- orthorhombic ordered Ge₀.₅Si₀.₅O₂ (Cmmm), at p = 6 GPa: rigid-ion Morse (force field) volume 8.7 Å³/atom
- tetragonal HfAs (P4/nmm): HISS volume 19.5 Å³/atom
- orthorhombic Al₃CoRu₂ (Cmmm): OFR2 volume 12.6 Å³/atom
- rhombohedral AgCsF₂ (R3̄m): r²SCAN volume 29.6 Å³/atom
- cubic PtGeTe (P2₁3): r²SCAN volume 20.8 Å³/atom
- orthorhombic Cu₂TlKCl₄ (I222): r²SCAN volume 26.7 Å³/atom
- Ba4BiAsO8 (Cmmm): r2SCAN-L volume 16.8 Å³/atom
- rhombohedral IrV₂C (R3m): r2SCAN+SOC volume 11.4 Å³/atom